Calculated properties

With r²SCAN, we obtain for Ga$_{2}$P$_{3}$O$_{9}$F$_{3}$ (P6$_{3}$/m) an enthalpy of formation of -2.5 eV/atom.

With r²SCAN, we obtain for Zn3Al2S6 (R3) an enthalpy of formation of -1.1 eV/atom.

Calculations on Na$_{2}$NbF$_{6}$ (P4$_{2}$/mnm) with r²SCAN yield an enthalpy of formation of -3.2 eV/atom.

With r²SCAN, we obtain for Na4B2O5 (C2/c) an enthalpy of formation of -2.3 eV/atom.